Simulation summary

- SrCoSeO6 [P312], (11-20) surface, 9.7 Å film: DFT-r2SCAN mean distance to the nearest neighbour 1.826 Å, distance between the film's outermost nuclei 9.317 Å, shortest distance between two atoms 1.632 Å
- Ti4SiC2As (11-20) surface [P-6m2], 7.7 Å thick film: DFT-r2SCAN mean distance to the nearest neighbour 2.185 Å, distance between the film's outermost nuclei 7.192 Å, shortest distance between two atoms 2.019 Å
- Nb2Cu3O8 (010) surface [P-1], 14.4 Å thick film: DFT-r2SCAN (remark: not the ground state) mean distance to the nearest neighbour 1.870 Å, distance between the film's outermost nuclei 13.38 Å, shortest distance between two atoms 1.779 Å
- Sn3Au2 (10-11) surface [R-3c], 5.9 Å thick film: DFT-r2SCAN mean distance to the nearest neighbour 2.769 Å, distance between the film's outermost nuclei 3.739 Å, shortest distance between two atoms 2.736 Å
- MnScSi, (100) film, thickness t ≈ 8 Å (ordered-cell indices), V substitution at the outermost Mn sites: DFT-PBEsol mean distance to the nearest neighbour 2.498 Å, height between the outermost atoms 5.464 Å, distance from a replaced site to the nearest atom of the rest of the film 2.396 Å
- Pt2SnS2Se4 [C2/m], sheet, 1-layer-thick film: HSE06+D3 mean distance to the nearest neighbour 2.450 Å, height between the outermost atoms 2.915 Å, lattice constant a 3.669 Å, lattice constant b 18.97 Å
- Ba2CN2I2 (010) surface [C2/m], 4.7 Å thick film: DFT-HSE06 mean distance to the nearest neighbour 2.243 Å, distance between the film's outermost nuclei 3.495 Å, shortest distance between two atoms 1.226 Å
- AlCdCl4 [P-1], sheet, number of layers: 2: HSE06+D3 mean distance to the nearest neighbour 2.222 Å, height between the outermost atoms 15.15 Å, mean spacing of the layers 9.205 Å